CuSc3N2S2 (P-4m2), on the lattice of CuIn3N2S2 by HISS → calculated bandgap energy 1.6 eV
Be2CuInTe4 (No. 121), same cell size and shape as Be2CuGaTe4 by r2SCAN (remark: without LO-TO splitting) → highest Γ-point phonon frequency 476 cm⁻¹
BaCaIn2Al2Te8 (P422) by PBEsol → vL (polycrystal) 2.935 km/s, shear sound speed (polycrystalline) 1.677 km/s, Debye temperature derived from elastic moduli 171.4 K
PtAuAg2 (No. 160) by PBEsol (remark: without LO-TO splitting) → highest Γ-point phonon frequency 181 cm⁻¹
Y2Sc2CAs2 (No. 139), same cell size and shape as Y2Sc2CSb2 by LDA → N(E) within ~0.2 eV of EF 0.927 states/eV per atom
Ba2ScVO6 (Fm-3m) by r2SCAN (remark: doubtful: two programs disagree under PBEsol) → harmonic average of the effective mass of holes over crystal directions 1.434 m0
SbGa3P4 (No. 156) by PET-OMat-S (machine-learned potential) → elastic stiffness c11 108.0 GPa, elastic stiffness c12 36.92 GPa, elastic stiffness c13 26.91 GPa, elastic stiffness c33 110.7 GPa, elastic stiffness c44 -23.15 GPa
YZnPO (No. 166), shear strain of +4.5% between the [1-100] and [11-20] directions by PBEsol → calculated minimum direct band gap 1.122 eV
MgTiIrGa (F-43m), +2% uniaxial strain along [111], other dimensions held by PBEsol → elastic strain energy 4.892 meV/atom, σ_uniaxial (tensile > 0) 5.605 GPa
potassium aluminum molybdate (No. 164) by HSE06 → mean atomic volume 16 Å³ per atom
Y3RuZn2 (No. 123) by HSE06 → formation energy per atom -0.4 eV/atom
Pt8Pd3Au (No. 12) by PBEsol → compression modulus 256 GPa